Calculations on palladium at a Σ = 17 (410)[001] symmetrical tilt boundary in an fcc copper bicrystal (one solute atom per 0.79 nm²) with DFT-PBEsol (remark: only its sign in r2SCAN was checked against measurements) yield a Δ(2γ_int) per solute atom in the Rice-Wang model, solute in the as-cleaved position (negative = embrittling) of 0.46 eV.

With RPBE, we obtain for Hf segregated at the Σ5 (210)[001] symmetric tilt grain boundary in bcc Mo (one solute atom per 0.89 nm²) (remark: only its sign in r2SCAN was checked against measurements) a Δ(2γ_int) per solute atom in the Rice-Wang model, solute in the as-cleaved position (negative = embrittling) of -0.14 eV.